At the DFT (r2SCAN) level, BiO2 (space group P2_1/c) shows a magnetic moment of 0.00 μB/atom. According to DFT (r2SCAN), Cs2Nb7O18 (space group P-3m1) has a bulk modulus of 124 GPa. At the r2SCAN+U+rVV10 level, Fe2O(NO3)4 (space group C2) shows a calculated band gap of 2.11 eV. At the r2SCAN+rVV10 level, the (100) surface of half-Heusler ZrPdGe (space group F-43m) shows a work function of 3.81 eV.